First-principles data

With r2SCAN, we obtain for the (102) CoCaN surface (P4_2/mmc, no. 131) a surface energy of 1.46 J/m2.

Calculations on the (31-2) Ni8Fe3 surface (C2/m, no. 12) with r2SCAN yield a surface energy of 2.20 J/m2.

Calculations on the (10-11) V2Li3Sb4 surface (P6_3/mmc, no. 194) with r2SCAN yield a surface energy of 0.80 J/m2.

Calculations on the (11-22) TiZr5N6 surface (P6_3/mcm, no. 193) with r2SCAN yield a surface energy of 2.07 J/m2.

With r2SCAN, we obtain for the (11-23) PbSiF6 surface (R-3, no. 148) a surface energy of 0.34 J/m2.

Calculations on the (10-10) Os3Ta surface (P6_3/mmc, no. 194) with r2SCAN yield a surface energy of 2.85 J/m2.

With r2SCAN+rVV10, we obtain for the (213) Si2BP surface (I-42d, no. 122) (remark: may be polar) a surface energy of 2.02 J/m2.

With r2SCAN, we obtain for the (11-20) ZnPdGd surface (P-62m, no. 189) a surface energy of 1.21 J/m2.

With r2SCAN, we obtain for the (110) TiAlN2 surface (P4/mmm, no. 123) a surface energy of 1.42 J/m2.

Calculations on the (11-1) RhSbAs surface (P2_1/c, no. 14) with r2SCAN yield a surface energy of 1.28 J/m2.

Calculations on the (211) V3B2 surface (P4/mbm, no. 127) with r2SCAN yield a surface energy of 3.69 J/m2.

With r2SCAN, we obtain for the (10-11) Ir2AlO6 surface (P321, no. 150) a surface energy of 1.98 J/m2.

With r2SCAN, we obtain for the (100) surface of zircon-type ScVO4 (I41/amd) a surface energy of 0.60 J/m2.

With r2SCAN, we obtain for the (001) Fe2Zn2OTe3 surface (P-4m2, no. 115) a surface energy of 0.62 J/m2.

Calculations on the (331) antifluorite K2S surface with r2SCAN+rVV10 yield a surface energy of 0.33 J/m2.

With r2SCAN+rVV10, we obtain for the (310) surface of Cd4ZnTe5 (I-4) a surface energy of 0.48 J/m2.

Calculations on the (105) ZrCu4Se4 surface (I-42m, no. 121) with r2SCAN yield a surface energy of 0.54 J/m2.

With r2SCAN, we obtain for the (10-10) Cu3Si surface (P6_3/mmc, no. 194) a surface energy of 1.14 J/m2.

Calculations on the (010) HgBaS2 surface (Pmc2_1, no. 26) with r2SCAN+rVV10 yield a surface energy of 0.62 J/m2.

Calculations on the (011) Ti3PbO7 surface (P2_1/m, no. 11) with r2SCAN+rVV10 yield a surface energy of 0.89 J/m2.

Calculations on the (10-10) Al2Mg3Se6 surface (R3, no. 146) with r2SCAN yield a surface energy of 0.49 J/m2.

With r2SCAN, we obtain for the (113) AlMo3V4 surface (P4/mmm, no. 123) a surface energy of 2.75 J/m2.

Calculations on the (101) surface of Ir3Si (I4/mcm) with r2SCAN yield a surface energy of 2.46 J/m2.

With r2SCAN+U, we obtain for the (100) spinel Rh2MnO4 surface a surface energy of 1.60 J/m2.

With r2SCAN, we obtain for the (113) AlPdHf surface (Amm2, no. 38) a surface energy of 1.95 J/m2.

Calculations on the (100) ullmannite-type PdSbS surface with r2SCAN yield a surface energy of 0.49 J/m2.

Calculations on the (310) In4Cr surface (Im-3m, no. 229) with r2SCAN yield a surface energy of 0.79 J/m2.

Calculations on the (001) surface of P4O7Se (P21/c) with r2SCAN+rVV10 yield a surface energy of 0.14 J/m2.

Calculations on the (110) surface of Ba2IrN2 (I4/mmm) with r2SCAN yield a surface energy of 0.43 J/m2.

Calculations on the (001) Al11O15N surface (P1, no. 1) with r2SCAN yield a surface energy of 1.58 J/m2.

With r2SCAN, we obtain for the (101) surface of L10 MnIr (P4/mmm) a surface energy of 2.39 J/m2.

With r2SCAN+U, we obtain for the (201) GaFe3Li4O8 surface (P-4m2, no. 115) a surface energy of 0.93 J/m2.